First-principles data

* InAlSe2 (C2/c), (010) surface, 12.1 Å film: BLYP (remark: doubtful: it includes the strain energy of another functional's geometry) surface energy σ 0.12 J m⁻²
* BaSr3Pd(100) surface (I4mm), 6.0 Å thick layer: hybrid DFT (HSE06) (remark: doubtful: it includes the strain energy of another functional's geometry) surface energy σ 0.35 J m⁻²
* BaAg2Al2(100) surface (P4/nmm), 6.9 Å thick layer: DFT (r2SCAN) surface energy σ 0.75 J m⁻²
* VRuNiGa(100) surface (I-4m2), 5.7 Å thick layer: DFT (r2SCAN) surface energy σ 2.56 J m⁻²
* Tl2Te3 (C2/c), (010) surface, 12.9 Å film: DFT (r2SCAN) surface energy σ 0.21 J m⁻²
* Co5CuAl6(010) surface (Cmmm), 18.2 Å thick layer: vdW-DF2 (remark: doubtful: it includes the strain energy of another functional's geometry) surface energy σ 1.33 J m⁻²
* CdZrF6(001) surface (Fm-3m), 8.4 Å thick layer: r2SCAN+rVV10 surface energy σ 0.35 J m⁻²
* Rh6CoPt2(100) surface (C2/m), 16.2 Å thick layer: MACE-MPA-0 (machine-learned potential) surface energy σ 2.48 J m⁻²
* Ca2Zn2SiGe(11-20) surface (P-6m2), 6.3 Å thick layer: PET-OMAD-S (machine-learned potential) surface energy σ 1.20 J m⁻²
* SrAu3 (R-3m), (11-20) surface, 9.3 Å film: AM05 surface energy σ 1.02 J m⁻²
* Ti2Ta(10-11) surface (P6/mmm), 6.8 Å thick layer: PET-MAD-S 1.6 (machine-learned potential) (remark: doubtful: the cells may differ in a second way, such as a distortion that only some of them made, so their differences needn't come from the stated change) surface energy σ 2.40 J m⁻²
* K3F2Br(010) surface (Immm), 13.1 Å thick layer: HSE12 (remark: doubtful: it includes the strain energy of another functional's geometry) surface energy σ 0.20 J m⁻²
* CaCdPH(11-20) surface (P63mc), 8.4 Å thick layer: r2SCAN+D3(BJ)-ATM (remark: doubtful: it includes the strain energy of another functional's geometry) surface energy σ 0.86 J m⁻²
* Sc2HfGa(110) surface (P4/mmm), 4.5 Å thick layer: r2SCAN+SOC surface energy σ 1.32 J m⁻²
* HgAs2 (P-3m1), (11-20) surface, 7.4 Å film: DFT (r2SCAN) (remark: doubtful: it includes the strain energy of another functional's geometry) surface energy σ 0.10 J m⁻²
* Zr4ZnIn(110) surface (C2/m), 14.5 Å thick layer: DFT (PBEsol) surface energy σ 1.72 J m⁻²
* MgLaGa2Al (I-4m2), (100) surface, 4.3 Å film: hybrid DFT (HSE06) (remark: doubtful: it includes the strain energy of another functional's geometry) surface energy σ 1.06 J m⁻²
* Fe4Ni5 (Immm), (010) surface, 4.4 Å film: MACE-MPA-0 (machine-learned potential) (remark: doubtful: a label or description may not fit the structure that was computed) surface energy σ 2.49 J m⁻²
* CsMgBi (P4/nmm), (100) surface, 7.5 Å film: DFT (PBEsol) surface energy σ 0.38 J m⁻²
* Ta2RuN3 (P-62m), (10-10) surface, 13.3 Å film: PET-OMAD-S (machine-learned potential) surface energy σ 3.14 J m⁻²
* BaScIrO6(11-20) surface (P312), 10.6 Å thick layer: hybrid DFT (HSE06) (remark: doubtful: it includes the strain energy of another functional's geometry) surface energy σ 0.28 J m⁻²
* Ru2AuAl3(110) surface (P4/mmm), 4.3 Å thick layer: hybrid DFT (HSE06) (remark: doubtful: it includes the strain energy of another functional's geometry) surface energy σ 2.02 J m⁻²
* Mg5Cu(10-10) surface (P-62m), 4.6 Å thick layer: DFT (r2SCAN) surface energy σ 0.89 J m⁻²
* FeBi2 (I4/mcm), (101) surface, 10.9 Å film: WC (remark: doubtful: it includes the strain energy of another functional's geometry) surface energy σ 0.54 J m⁻²
* Ga3N2P(100) surface (C2), 5.1 Å thick layer: hybrid DFT (HSE06) surface energy σ 1.06 J m⁻²
* Fr2AgAuCl6(100) surface (I4/mmm), 14.5 Å thick layer: hybrid DFT (HSE06) surface energy σ 0.09 J m⁻²
* Rh8Pd(110) surface (I4/mmm), 11.4 Å thick layer: DFT (PBEsol) surface energy σ 2.89 J m⁻²
* SrAg2GeSi(100) surface (I4mm), 8.7 Å thick layer: rev-vdW-DF2 (remark: doubtful: it includes the strain energy of another functional's geometry) surface energy σ 1.07 J m⁻²
* CoPt4(110) surface (I4/m), 4.3 Å thick layer: PBEsol+SOC surface energy σ 2.51 J m⁻²
* Sc5SbSe4 (Immm), (100) surface, 11.0 Å film: DFT (PBEsol) surface energy σ 0.46 J m⁻²
* SrTe (P63/mmc), (10-10) surface, 8.0 Å film: DFT (PBEsol) surface energy σ 0.47 J m⁻²
* Ti2RuAl3(10-10) surface (P63/mmc), 13.2 Å thick layer: HISS+SOC (remark: doubtful: it includes the strain energy of another functional's geometry) surface energy σ 1.83 J m⁻²